DFT results

PBEsol run on Br3ClKOV in P1, triclinic, +1.5% biaxial strain in the (001) plane (remark: without LO-TO splitting) finished: top optical phonon = 966 cm-1
PBEsol run on Cs2F6LiRh in P-3m1, trigonal (remark: without LO-TO splitting) finished: top optical phonon = 544 cm-1
PBEsol run on CGeMo2 in R3m, rhombohedral (remark: without LO-TO splitting) finished: top optical phonon = 592 cm-1
PET-OMAD-S (machine-learned potential) run on AlH5Rb2 in P4/mmm, tetragonal, on the lattice of Cs2AlH5 (remark: without LO-TO splitting) finished: top optical phonon = 1417 cm-1